DFT results

compound & system & method & remark & result \\
\hline
H_i near the SiO2/Al0.25Ga0.75N interface, both polar faces of Al0.25Ga0.75N & 1.0 Å into the a-SiO2 layer from interface 1 with the (0001) metal face of Al0.25Ga0.75N, bonds to 1 O when charged +1, to 1 Ga when charged -1 & HISS & one site in one model; the same calculation in HSE06 missed its lab check & ε(+1/-1) − E_VBM, Al0.25Ga0.75N 3.24 eV \\
an O vacancy with added 2 H near the interface of Al2O3 on Al0.25Ga0.75N(0001) & 0.8 Å into the amorphous Al2O3 from interface 1, the Ga face, (0001), of Al0.25Ga0.75N against Al2O3 & HSE06 hybrid DFT & one site in one model; a metastable level; the passivant doesn't stay bonded at the defect; includes a wider rearrangement of the stack; its depth differs with its charge; this method missed its lab check & ε(+4/+3) − E_VBM, Al0.25Ga0.75N 2.60 eV; ε(+3/+2) − E_VBM, Al0.25Ga0.75N 0.87 eV \\
Ga dangling bond with three N back-bonds and added OH near the Si3N4 interface on the polar faces of Al0.25Ga0.75N & 0.6 Å deep in Al0.25Ga0.75N, measured from interface 1, its cation face (0001) adjoining Si3N4 & HSE06 hybrid DFT & one site in one model; a metastable level; the glass itself may hold the carrier; a lower structure may be missing; the passivant also bonds to other atoms; the carrier is trapped on other atoms nearby; its depth differs with its charge; this method missed its lab check & ε(+2/0) − E_VBM, Al0.25Ga0.75N 0.85 eV; ε(+1/0) − E_VBM, Al0.25Ga0.75N 0.64 eV \\